First-principles data

Compound  Symmetry  System  Functional  Remark  Result
1T-Li2NiO2  -  -  r2SCAN+U  -  magnetic moment 0.00 μ_B/atom
Mg3Mo2O9  Pnma  -  HSEsol  -  theoretical minimum direct energy gap 5.29 eV; theoretical Eg^SOC 5.26 eV; calculated density 3.49 g/cm³; formation energy ΔEcp relative to the most competing phases 24 meV atom⁻¹
NiPt6Al  P4/mmm  -  DFT (r2SCAN)  -  average volume per atom 14.4 A^3/atom
PbGeO4  I41/a, no. 88  -  DFT (r2SCAN)  -  bulk elastic modulus 155 GPa
Mg5IrPt5Zn  Imm2, no. 44  (1 3 2) slab  DFT (r2SCAN)  on the second side of (132), nearest to Ir and Mg  H2O dissociated-state energy with the fragments next to each other (r2SCAN meta-GGA) -2.02 eV
TaNb5O8(PO4)4F2  P21/c, no. 14  -  hybrid DFT (HSE06)  -  theoretical VBM–CBM gap 4.09 eV
CuCrHfS4  Imma, no. 74  (1 1 0) slab, slab: large  the study of adsorption in HSE06+D4 (starting from r2SCAN's structures)  -  CO adsorption energy (HSE06+D4) -0.85 eV
PbCu7Mn4AlGe3Se16  P1  -  DFT (r2SCAN)  -  magnetic moment 0.00 μ_B/atom
Sc17SnSe18S18  P1  -  hybrid DFT (HSE06)  -  theoretical VBM–CBM gap 1.14 eV
Pd4B  Fdd2, no. 43  -  DFT (r2SCAN)  -  heat of formation -0.23 eV/atom
Zn2P2S6  P-1, no. 2  -  hybrid DFT (HSE06)  -  average volume per atom 24.1 A^3/atom
CuHgZn2InS5  P1, no. 1  -  DFT (r2SCAN)  -  magnetic moment 0.00 μ_B/atom
TlTaO3  Fd-3m, no. 227  -  DFT (PBEsol)  -  heat of formation -2.29 eV/atom
CeBN2  P-1  -  DFT (r2SCAN)  -  heat of formation -1.54 eV/atom
Mn4O7  R-3, no. 148  -  r2SCAN+U  -  heat of formation -1.87 eV/atom
Ca2As2O7  P-1, no. 2  -  DFT (r2SCAN)  -  magnetic moment 0.00 μ_B/atom
ScHf3N4  P63/mmc  -  DFT (r2SCAN)  -  bulk elastic modulus 259 GPa
SiH  P-3m1, no. 164  -  HSE06+D3  -  theoretical VBM–CBM gap 2.68 eV
Li6Zn2P  P-3m1, no. 164  (10-13) slab  DFT (r2SCAN)  -  work function 2.77 eV
Y3ThGe3  R3c, no. 161  compare: mixture  DFT (PBEsol)  -  PBEsol equilibrium volume 24.43 A^3/atom; PBEsol formation energy -0.851 eV/atom
CsSrRuIr3Si2As2  Pmm2, no. 25  -  DFT (r2SCAN)  -  theoretical VBM–CBM gap 0.00 eV
Mn3O2(TeO3)2  C2, no. 5  -  r2SCAN+U+rVV10  -  formation energy ΔEcp relative to the most competing phases 46 meV atom⁻¹
EuCo5  Pnma  -  DFT (r2SCAN)  -  bulk elastic modulus 117 GPa
LaW2SbO9  C2/c  -  DFT (r2SCAN)  -  magnetic moment 0.00 μ_B/atom
Al6AsP5  P31m, no. 157  -  r2SCAN+rVV10  -  bulk elastic modulus 89 GPa
Ti3V3C5  Cm, no. 8  -  DFT (r2SCAN)  -  average volume per atom 10.4 A^3/atom
ZnBeTe2  Pmc21, no. 26  -  DD-r2SCANH with spin-orbit coupling  -  theoretical VBM–CBM gap 2.47 eV
Rb8PbBr7  P-43m, no. 215  -  hybrid DFT (HSE06)  -  theoretical VBM–CBM gap 2.04 eV
BeHf4Zr2Cl12  P-1, no. 2  -  r2SCAN+rVV10  -  heat of formation -1.88 eV/atom
Mn3V2O8  P4332, no. 212  (2 1 1) slab  r2SCAN+U  may be polar  surface formation energy 1.08 J/m²
Na2BaBi3TcO13  P-3, no. 147  -  vdW-DF-cx  -  heat of formation -1.46 eV/atom
NaSr3CdAsS3  R3m  -  DFT (r2SCAN)  -  average volume per atom 26.4 A^3/atom